DFT results

crystal	system	functional	remark	²⁷Al isotropic hyperfine coupling constant [MHz]	²⁷Al dipolar hyperfine coupling b (A∥ = a_iso + 2b) [MHz]
sapphire (Al₂O₃)	Ca_Al–C_Al pair, charge -1, spin 1/2, about C1 symmetry, nucleus: Al with 6 O at 1.80 to 2.10 Å, 3.16 Å from the atom with the most spin	DD-PBE0 on HSE06 geometries	the isotropic part lacks core polarization	13.8	1.63